Simulation summary

| Formula | Case | Method | Remark | Gain of s electrons in the atom's sphere (relative to the same atom without the defect) |
|---|---|---|---|---|
| InGaZnO4 with an amorphous structure | Zn atom (with a share of the trapped electrons; neighbours O at 2.03, 2.04 and 2.13 Å; nearest metal Ga at 2.56 Å; 1.8 Å from the defect) at an O vacancy (charge 0; the missing O was bonded to 1 In, 1 Ga and 1 Zn; nearest metals Ga at 1.7 Å, Zn at 1.8 Å, In at 2.4 Å, Zn at 3.2 Å and In at 3.4 Å) | r2SCAN | a learned potential made the glass | 0.06 |